Computed values

Q: What does HSE06 give for an N dangling bond (backed by two Si) near the interface of SiO2 on Si3N4 (model 2) (5.1 Å into the amorphous Si3N4 from interface 1) (remark: one site in one model; the glass itself may hold the carrier; this method missed its lab check)?
A: The transition level above valence band of amorphous Si3N4 (+1/0) is 0.29 eV, the transition level below conduction band of amorphous Si3N4 (+1/0) is 4.16 eV, the transition level above valence band of amorphous SiO2 (+1/0) is 3.05 eV and the transition level below conduction band of amorphous SiO2 (+1/0) is 4.43 eV.